r2SCAN predicts that the (110) surface of Ag3PdF7 (Cm) (ending in Ag over F, from the bulk band edges) has a valence band maximum below the vacuum level of 7.3 eV.
HSE06 predicts that the (101) surface of Rb2BiMoO4(PO4) (Ibca) (ending in half a plane of O over O, half a plane of O and Rb, from the bulk band edges) has a valence band maximum below the vacuum level of 7.3 eV.
r2SCAN gives MgNa4Ge2Se6(001) surface (#5) (a half layer of Na termination above Se, from the bulk band edges) a valence band maximum below the vacuum level of 3.8 eV.
r2SCAN predicts that the (001) surface of CdSbS2Br (C2/m) (ending in S over Sb, from the bulk band edges) has a valence band maximum below the vacuum level of 5.7 eV.
HSE06 predicts that BiMgBa2Sb(100) surface (#36) (BiMgBa2Sb termination above BiMgBa2Sb, from the bulk band edges) has a valence band maximum below the vacuum level of 3.9 eV.
r2SCAN gives the (100) surface of MgBeO2 (Pna21) (ending in MgO over Be, from the bulk band edges) a valence band maximum below the vacuum level of 6.1 eV.
r2SCAN gives the (100) surface of SrGd2O4 (Pnma) (ending in half a plane of Sr over O, O and Gd, from the bulk band edges) a valence band maximum below the vacuum level of 4.1 eV.
r2SCAN gives MgK6O4(11-20) surface (#186) (K termination above KO, from the bulk band edges) (remark: The ionisation energy lies outside the usual range, so it may be wrong) a valence band maximum below the vacuum level of 1.7 eV.
r2SCAN predicts that CrAlLa3S7(10-1) surface (#4) (S termination above S and La, from the bulk band edges) has a valence band maximum below the vacuum level of 4.6 eV.
HSE06 gives Sb2O9S2(001) surface (#92) (O termination above SbO, from the bulk band edges) a valence band maximum below the vacuum level of 7.7 eV.
HSE06 predicts that the (110) surface of SrMg2V2O8 (I41cd) (ending in half a plane of O over O (out of MgV2O4), MgV2O3 (out of MgV2O4), half a plane of O and O, from the bulk band edges) has a valence band maximum below the vacuum level of 9.8 eV.
r2SCAN+U gives KVS2O8(100) surface (#12) (O termination above O, from the bulk band edges) a valence band maximum below the vacuum level of 7.3 eV.